Calculated properties

- monoclinic Ga2O3, Au(Ga) defect, charge +1, spin 1/2, on the Ga site with 6 O at a mean 2.00 Å, about C1 symmetry, nucleus: Ga with 4 O at 1.83 to 1.85 Å, 3.42 Å from the atom with the most spin: DD-PBE0 on HSE06 geometries quadrupole coupling eQVzz/h of ⁶⁹Ga 12.2 MHz, net spin on the atom (in its Voronoi cell) 0.002 electrons
- wurtzite GaN [P63mc], In on Ga's site next to Li on Ga's site, charge 0, spin 1, about C1 symmetry, nucleus: Ga with 4 N at 1.91 to 1.96 Å, 1.96 Å from the atom with the most spin: hybrid DFT (HSE06) quadrupole coupling eQVzz/h of ⁶⁹Ga 17.1 MHz, field-gradient asymmetry η 0.33, net spin on the atom (in its Voronoi cell) -0.005 electrons, net s spin on the atom (in its PAW sphere) -0.005 electrons, net p spin on the atom (in its PAW sphere) -0.011 electrons, net d spin on the atom (in its PAW sphere) 0.010 electrons